Calculated properties

[DFT-r2SCAN] polar orthorhombic Hf0.5Zr0.5O2 (space group 29) with a cation-site Ge fraction of 6.25%, Hf15Zr15Ge2O64 SQS (one configuration), (111) film strained biaxially by 0%, collective polarization reversal, o-t-o path (remark: not checked against measurements): ΔEsw (switching barrier) = 29.9 meV per formula unit, total energy change on polarization reversal with the dopant configuration frozen = 9.6 meV per formula unit, switched charge density along c divided by two (Ps) = 41.9 μC/cm²
[optB86b-vdW] 5L MoSe2 (AbA/CaC/AbA/CaC/AbA stacking), atomic planes listed from the bottom, A/B/C for anions and a/b/c for cations (remark: not checked against measurements): valence band edge Ev relative to the vacuum above the top surface = -5.215 eV, CBM vs. vacuum (top surface) = -4.278 eV
[harmonic transition-state theory on r2SCAN+rVV10//rev-vdW-DF2] reaction Zr(N(CH3)2)4* → Zr(CH3NCH2)(N(CH3)2)3* + H* on Si-terminated ZrSi2(021) (axes c < a < b) (remark: the same calculation in rev-vdW-DF2 missed its lab check on barriers): base-10 logarithm of the forward reaction rate constant in s⁻¹ at 200 °C = 3.7, base-10 logarithm of the forward reaction rate constant in s⁻¹ at 300 °C = 5.2, base-10 logarithm of the forward reaction rate constant in s⁻¹ at 400 °C = 6.2, log10 of the reverse rate coefficient in s⁻¹ per surface site at 300 °C, for unit coverages of the reacting species = -3.7, log10 of the reactive sticking coefficient at 300 °C = 0.0
[harmonic transition-state theory on r2SCAN+rVV10//rev-vdW-DF2] the reaction Ni(tmeda)* → Ni(CH3N(CH2)CH2CH2N(CH3)CH3)* + H* on Ni/Si-terminated NiSi(111), tmeda: tetramethylethylenediamine (remark: the same calculation in rev-vdW-DF2 missed its lab check on barriers): base-10 logarithm of the forward reaction rate constant in s⁻¹ at 200 °C = -1.2, base-10 logarithm of the forward reaction rate constant in s⁻¹ at 300 °C = 1.5, base-10 logarithm of the forward reaction rate constant in s⁻¹ at 400 °C = 3.5, log10 of the reverse rate coefficient in s⁻¹ per surface site at 300 °C, for unit coverages of the reacting species = -3.6
[HSE06 on r2SCAN+rVV10 geometries] scandium-doped ZrO2 in the polar Pca2_1 phase, Sc on 6.25% of cation sites with compensating V_O on 1.56% of O sites, (111) epitaxial film, -3% biaxial strain, alloy modeled by one Zr30Sc2O63 SQS, polarization reversal of 32 formula units along the lowest path found without constraints: calculated band gap Eg (at the transition state) = 5.2 eV
[HSE06+D3(BJ)//r2SCAN+rVV10] Al_4 on 2D hexagonal BN (monolayer), most favorable adsorption geometry found, cluster unreacted with the surface (remark: the same calculation in r2SCAN+rVV10 missed its lab check): energy gain per atom on clustering of isolated adatoms (positive if clustering is favorable) = 1.29 eV, mean adsorption energy per atom relative to free atoms (positive = exothermic) = 1.71 eV, E_2 + E_2 − EN (adsorbed clusters, N the total number of atoms) = 2.13 eV
[DFT-r2SCAN] quartz (SiO2) (No. 154), silicon vacancy defect neighboring a lithium interstitial, ground-state structure at each charge state q (remark: the supercell may bias an open shell's anisotropy; not checked against measurements): lowest principal elastic dipole moment at charge -2 and EF = Ev (positive sign: defect expands the lattice) = -6.8 eV, middle of the three eigenvalues of the elastic dipole P, charge state q = -2, Fermi level pinned at the VBM, P > 0 for expansion = 3.6 eV, maximum principal elastic dipole, charge -2, EF − E_VBM = 0 (positive for expansion) = 9.1 eV
[LDA + Kubo-Greenwood on PBEsol geometries] TaC (No. 225), random substitution of tantalum by ruthenium, Ta-site fraction 24%, overall site fraction 12.0/100, no phonons, direction-averaged (remark: not checked against measurements): ρ_res = 201 μΩ-cm, ratio of residual resistivity ρ0 to defect content = 17 μΩ cm per % of sites
[BEEF-vdW + harmonic transition-state theory on rescaled rev-vdW-DF2 geometries and vibrations] outward hydrogen transport at the (111)-oriented platinum surface, the most weakly bound atom of an adsorbed layer of 14.8 H atoms/nm² (7 per cell), with the others left on the surface, from its most stable site 2.15 to 4.3 Å deep to that up to 2.15 Å deep, no tunneling (remark: not checked against measurements): log₁₀[k(200 °C)/s⁻¹] = 12.4, log₁₀[k(300 °C)/s⁻¹] = 12.5, log₁₀[k(400 °C)/s⁻¹] = 12.6
[r2SCAN with half a core hole] amorphous InGaZnO4 (cooled at 270 K/ps), O atom (neighbours Zn at 1.94 Å (which has 4 O), In at 2.05 Å (5 O), In at 2.06 Å (5 O)), defect-free, quenched sample 2, 1 eV broadening, energy scale calibrated to ZnO's measured peak (remark: such values missed their lab check; a learned potential made the glass): photon energy at which the O K-edge absorption cross section first reaches 0.25 Mb = 530.95 eV, center of gravity of the O K-edge absorption from 528 to 548 eV = 538.79 eV, X-ray absorption peak energy Ep (O K edge, 1st of 4 peaks) = 533.0 eV, energy position of oxygen K-edge XANES peak 2 of 4 = 536.4 eV, energy position of peak 3 of 4 in the O K-edge absorption spectrum = 544.4 eV, 4th peak energy in O K-XANES (of 4 peaks) = 546.5 eV
[HISS] MgO, sulfur on the oxygen site, total spin moment of 1 μB in the +1 charge state and 0 μB in the 0 charge state: ΔQ (+1/0) = 1.32 amu^½ Å, maximum displacement of any atom between the q = +1 and q = 0 geometries = 0.13 angstrom
[transition-state theory on rev-vdW-DF2//r2SCAN+rVV10 (no better than guessing on published processes)] bare Co(0001) as against amorphous SiO2 with 4.1 × 10¹⁴ OH/cm², initial uptake of MoO2Br2 with no inhibitor, 10 Pa precursor partial pressure (remark: this method missed its lab check on sticking probabilities; first steps on ideal surfaces, not a film's selectivity; one patch of a glass that a learned potential made; the limits are for a further step that takes 1 s or no time; the slab has a lower form; this approach missed its lab check on selectivity; uptake on Co(0001) may be too high): lower bound on log10(r_uptake on Co(0001) / r_uptake on SiO2) at 250 °C = 3.4, lower bound on log10(r_uptake on Co(0001) / r_uptake on SiO2) at 400 °C = 3.8, lower bound on log10(r_uptake on Co(0001) / r_uptake on SiO2) at 550 °C = 3.2, upper bound of log_10(r_Co(0001)/r_SiO2), r = uptake rate, at 250 °C = 6.5, upper bound of log_10(r_Co(0001)/r_SiO2), r = uptake rate, at 400 °C = 6.2, upper bound of log_10(r_Co(0001)/r_SiO2), r = uptake rate, at 550 °C = 5.2
[DFT-r2SCAN] amorphous 5:1:6 indium-gallium-zinc oxide, H atom (neighbours In at 1.87 Å (which has 5 O), In at 2.09 Å (5 O); nearest O at 2.67 and 2.72 Å) at an O vacancy holding two H (charge +2; as one H on metal and a hydroxyl; the missing O was bonded to 3 In; nearest metals In at 2.0 Å, In at 2.3 Å, In at 2.6 Å, In at 2.9 Å and In at 3.3 Å) (remark: such values missed their lab check, which had only other elements; a learned potential made the glass): ²H C_Q = 0.052 MHz, electric field gradient asymmetry parameter = 0.15
[r2SCAN+rVV10] clean Rh(111), Si atom (bonded to 3 Rh of the surface) of the adsorbed product of the step SiH3* → SiH2* + H* (earlier: SiH4 dissociates at its bond to H), areal coverage of 1.01 per square nanometer (remark: two H had left the Si atom beforehand, which the equation doesn't show; the product may have lower forms): Si–Rh bond length to the surface = 2.29 angstrom, z coordinate relative to the highest non-hydrogen atom of the slab without adsorbate = 1.8 angstrom
[DFT-r2SCAN] amorphous In-Ga-Zn oxide (In:Ga:Zn = 3:1:2), O atom (bonded to 3 In and 1 Zn; 2.57 Å from the defect) at interstitial H (charge +1; as a hydroxyl; nearest metals In at 2.6 Å, In at 2.6 Å, In at 2.7 Å, Ga at 2.8 Å and Ga at 2.9 Å) (remark: not checked against measurements; a learned potential made the glass; without the cell's charged background, about 0.2 eV higher per unit of positive charge; with the core hole its sign may differ): O 1s XPS binding energy shift (initial-state approximation) referenced to the mean of all O sites in the defect-free film = 0.38 eV, O 1s binding energy shift without final-state effects, relative to the same atom in the absence of the defect = 0.19 eV
[harmonic transition-state theory on optB88-vdW//rev-vdW-DF2] the reaction Al(CH3)3* + RuF5* → Al(CH3)3F* + RuF4* on Ru(0001) (remark: the same calculation in rev-vdW-DF2 missed its lab check on barriers; a lower path, on which other bonds change too, may exist; no saddle, as the path falls straight to the products; further bonds break past the saddle): log₁₀(k1/s⁻¹), forward step, per site with θ = 1 for each adsorbed reactant, T = 200 °C = 10.0, log₁₀(k1/s⁻¹), forward step, per site with θ = 1 for each adsorbed reactant, T = 300 °C = 10.5, log₁₀(k1/s⁻¹), forward step, per site with θ = 1 for each adsorbed reactant, T = 400 °C = 10.8